Computed values

Task: estimate the r2SCAN+D3(BJ)-ATM result for LaGeTaO6 (space group P-31c) (remark: doubtful).
Answer: directional harmonic mean hole mass ⟨1/mh*⟩⁻¹ 4.303 m_e

Task: estimate the GGA-PBEsol result for ordered Mg0.75Hg0.25O (space group Cmmm).
Answer: mean atomic volume 11 Å^3/atom

Task: estimate the GGA-PBEsol result for Ag2Cs2Si3C (space group Pmm2).
Answer: electron effective mass 0.37 m_e

Q: What does PBEsol+SOC give for cubic perovskite barium ruthenate (space group Pm-3m)?
A: The max. abs. orbital moment on a single atom is 0.010 μ_B.

Task: estimate the HSE06 result for GaNb10Ge (space group C2/m).
Answer: theoretical E_gap 0.0 eV

Q: What does PET-OMat-S (machine-learned potential) give for Zn2AlV2 (space group P1)?
A: The mean atomic volume is 14 Å^3/atom.

Task: estimate the r2SCAN+SOC result for MgPd3 (space group I4/mmm).
Answer: mean atomic volume 15 Å^3/atom

Q: What does HSE06 give for Ga4InAs2Sb3 (space group R3m) (+0.75% uniaxial strain along [0001])?
A: The strain energy is 0.524 meV atom⁻¹ and the stress along the uniaxial loading direction (positive for tension) is 0.803 GPa.